* orthorhombic VRuCoPt [Pmmm, no. 47]: HSEsol N(E) within ~0.4 eV of EF 0.384 states/eV per atom
* D019 Co3Pt [P63/mmc, no. 194], neutral carbon interstitial defect, 24-atom cell: HSE03 (remark: doubtful: the cells may be in different spin or electronic states, so their differences needn't come from the stated change) N(E) within ~0.4 eV of EF 0.289 states/eV per atom, degree of spin polarisation around EF -18.16 %, cell spin magnetic moment 38.07 μ_B, highest spin magnetic moment among all atomic sites 2.207 μ_B